reaction Ru(PhEt)(chd)* → Ru(PhEt)* + chd* on Ru(0001) precovered with 10.1 H per nm², 1.59 nm² cell, PhEt: ethylbenzene, chd: 1,3-cyclohexadiene by rev-vdW-DF2 (remark: this method missed its lab check on clean surfaces' barriers; the search may have missed a lower arrangement of the layer; the clean surface's value is doubtful; only an estimate, as no saddle converged; it binds differently on the clean surface) -> transition-state destabilization relative to the clean surface, both energies referenced to the gas (positive = less stable) 2.31 eV
MoOCl4* → MoOCl3* + Cl* on Mo(110) precovered with 14.3 Zn/nm², supercell area of 1.12 nm² by rev-vdW-DF2 (remark: this method missed its lab check on clean surfaces' barriers; DFT didn't follow the whole path; it binds differently on the clean surface; the clean surface's value is doubtful) -> transition-state destabilization relative to the clean surface, both energies referenced to the gas (positive = less stable) 4.02 eV